Compound	Space group	Method	Volume [Å³ per atom]
ScHf4C5	I4/m	DFT (r2SCAN)	12.5